Calculated properties

Calculations on ZrGeO4 (Cmmm) (-1.5% biaxial strain in the (001) plane) with r2SCAN yield a distance from Zr to its farthest first-shell neighbor of 2.085 Å and a lattice strain Δd/d_0 of the (001) planes of 1.070 %. With r2SCAN+D3(BJ), we obtain for ordered Hf0.5Zr0.5SeTe (Cm, No. 8) (biaxially strained by -1.5% in the (100) plane) a distance from Zr to its farthest first-shell neighbor of 2.896 Å and a lattice strain Δd/d_0 of the (100) planes of 0.762 %. With r2SCAN, we obtain for ordered Zr0.5Ti1.5N (Imma, No. 74) (under 4 GPa pressure) a distance from Zr to its farthest first-shell neighbor of 2.222 Å and a dilatation ΔV/V of -1.882 %. With r2SCAN, we obtain for Hf2ZrIr6Pt3 (C2/m, No. 12) (biaxially strained by +0.75% in the (001) plane) a distance from Zr to its farthest first-shell neighbor of 2.841 Å and a lattice strain Δd/d_0 of the (001) planes of -0.395 %. With r2SCAN, we obtain for Zr5Mo (C2/m, No. 12) (biaxially strained by +2.4% in the (001) plane) a distance from Zr to its farthest first-shell neighbor of 3.615 Å and a lattice strain Δd/d_0 of the (001) planes of -2.276 %.